Simulation summary

Crystal & Symmetry & Case & Method & Remark & Result \\
\hline
Sc3GaN4 & Pm-3m & - & r²SCAN & - & ΔE$_{mix}$ vs. Fm$\bar{3}$m ScN and Fm$\bar{3}$m GaN 65.92 meV atom⁻¹ \\
Y & - & (0001) slab, about 11 Å thick, with lanthanum in place of the outermost yttrium & GGA-PBE & - & DOS within ~0.2 eV of E$_F$ 1.746 states/eV per atom \\
VHfS$_4$ & P2/m & - & PBE+D3(BJ) & - & DOS within ~0.2 eV of E$_F$ 0.460 states/eV per atom; spin polarisation in the vicinity of the Fermi level 87.12 %; largest local magnetic moment (spin contribution) 1.020 μB \\
SnCdAs$_2$ & R$\bar{3}$m & (11$\bar{2}$0) surface, 6.0 Å thick film & GGA-PBEsol & - & E$_{surf}$ 0.7 J/m2 \\
W3Mo2 & Fmmm & (010) surface, 6.7 Å film & GGA-PBEsol & - & E$_{surf}$ 3.5 J/m2 \\
Fe$_3$Co$_3$LiSi$_2$Ge$_2$ & R3m & - & GGA-PBEsol & - & DOS within ~0.4 eV of E$_F$ 0.789 states/eV per atom; spin polarisation in the vicinity of the Fermi level -40.38 %; largest local magnetic moment (spin contribution) 1.800 μB \\
scacchite (MnCl$_2$) & R$\bar{3}$m & two-dimensional crystal, N = 3 layers & HSE & not the ground state & largest local magnetic moment (spin contribution) 4.574 μB \\
Hf2Ge3SiN8 & Pm & - & PET-MAD-S 1.6 (machine-learned potential) & - & Θ$_D$ (elastic) 312.9 K \\
GeHf2SnO8 & P-4m2 & - & MACE-MPA-0 (machine-learned potential) & - & highest Gamma-point phonon wavenumber of the calculated cell 900.4 cm-1 \\
Hf$_2$ZrGeO$_8$ & Pmm2 & - & SCAN & - & theoretical energy band gap 4.3 eV \\
ordered ZnS$_{0.4}$Se$_{0.6}$ & I$\bar{4}$m2 & (100) surface, 8.0 Å thick film & PBE+D3(BJ) & doubtful: it includes the strain energy of another functional's geometry & E$_{surf}$ 0.6 J/m2 \\
BiCuTeSe & Pmc2$_1$ & (010) surface, 8.7 Å thick film & GGA-PBE & - & ionization potential 4.7 eV \\
PdPtFe$_2$ & Pmmm & - & GGA-PBE & - & magnetic moment per atom 1.6 Bohr magnetons per atom \\
ordered Y$_2$Mg$_{0.5}$Zn$_{0.5}$Se$_4$ & F$\bar{4}$3m & - & GGA-PBEsol & - & average volume per atom 27 Å3/atom \\
Mo$_2$WTaN$_4$ & P3m1 & neutral N vacancy (next to 1 Mo and 3 W), 32-atom simulation cell & GGA-PBEsol & - & average nearest-neighbor outward relaxation at the defect site -0.068 Å; maximum host-atom displacement 0.118 Å \\
C$_2$As$_2$Te & P$\bar{3}$m1 & substitutional S impurity at the Te site, substitution level 1/7 & LDA & doubtful: it includes the strain energy of another functional's geometry & substitutional energy -0.8 eV \\